Computed values

crystal, space group, case, functional, result
MgHg3Se2Te2, "Cmm2, no. 35", -, GGA-PBEsol, volumetric mass density 6.953 g/cm3; average distance from each atom to its closest neighbor 2.669 Å; cell parameter a 8.864 Å; lattice parameter b 8.924 Å; length of lattice vector c 6.275 Å; average nearest-neighbor distance at the 4-coordinate Mg site 2.690 Å
Sc4FeRu3In4, "Imm2, no. 44", -, GGA-PBEsol, volumetric mass density 7.918 g/cm3; average distance from each atom to its closest neighbor 2.726 Å; cell parameter a 4.690 Å; lattice parameter b 9.376 Å; length of lattice vector c 9.522 Å; Ru–neighbour distance averaged over the 14 closest atoms 2.999 Å
CaAl2TiO6, "R3, no. 146", -, r2SCAN meta-GGA, volumetric mass density 4.015 g/cm3; average distance from each atom to its closest neighbor 1.920 Å; cell parameter a 5.066 Å; length of lattice vector c 13.28 Å; average nearest-neighbor distance at the 6-coordinate Al site 1.921 Å
In3GaTe2SeS, "Cm, no. 8", -, r2SCAN+D3(BJ), volumetric mass density 5.158 g/cm3; average distance from each atom to its closest neighbor 2.596 Å; cell parameter a 17.90 Å; lattice parameter b 4.061 Å; length of lattice vector c 7.022 Å; conventional unit-cell parameter β 100.1 °
lithium hexafluorotitanate, "Fm-3m, no. 225", -, HSE06 hybrid DFT, volumetric mass density 2.573 g/cm3; average distance from each atom to its closest neighbor 2.044 Å; cell parameter a 7.684 Å; average nearest-neighbor distance at the 12-coordinate Li site 2.717 Å
TiSi3O8, "Cmmm, no. 65", -, r2SCAN meta-GGA, volumetric mass density 4.262 g/cm3; average distance from each atom to its closest neighbor 1.790 Å; cell parameter a 6.011 Å; lattice parameter b 6.116 Å; length of lattice vector c 5.514 Å; average nearest-neighbor distance at the 6-coordinate Ti site 1.923 Å
Pt4Se3S5, "Pm, no. 6", -, rVV10, volumetric mass density 7.803 g/cm3; average distance from each atom to its closest neighbor 2.459 Å; cell parameter a 6.359 Å; lattice parameter b 3.674 Å; length of lattice vector c 10.90 Å; conventional unit-cell parameter β 100.3 °
Rb2TlInBr4, "P2/m, no. 10", -, r2SCAN meta-GGA, volumetric mass density 4.279 g/cm3; average distance from each atom to its closest neighbor 3.380 Å; cell parameter a 8.311 Å; lattice parameter b 4.814 Å; length of lattice vector c 8.335 Å; conventional unit-cell parameter β 109.5 °
W2TaMo3, "Cmm2, no. 35", -, r2SCAN meta-GGA, volumetric mass density 14.40 g/cm3; average distance from each atom to its closest neighbor 2.725 Å; cell parameter a 3.177 Å; lattice parameter b 4.515 Å; length of lattice vector c 13.45 Å; mean first-shell distance at the W site 2.870 Å
PtNi3S6, R3, -, r2SCAN meta-GGA, volumetric mass density 6.040 g/cm3; average distance from each atom to its closest neighbor 2.298 Å; cell parameter a 5.869 Å; length of lattice vector c 15.58 Å; average nearest-neighbor distance at the 4-coordinate S site 2.330 Å
ScPdNi4, F-43m, +1.5% uniaxial strain along [110], r2SCAN meta-GGA, volumetric mass density 8.452 g/cm3; average distance from each atom to its closest neighbor 2.495 Å; smallest first-neighbour distance of palladium 2.766 Å; d_max from Pd to its first coordination shell 2.930 Å; average transverse strain -0.430 %
LiNO2, "Imm2, no. 44", -, r2SCAN meta-GGA, volumetric mass density 2.213 g/cm3; average distance from each atom to its closest neighbor 1.495 Å; cell parameter a 3.130 Å; lattice parameter b 5.052 Å; length of lattice vector c 5.025 Å; average nearest-neighbor distance at the 7-coordinate Li site 2.240 Å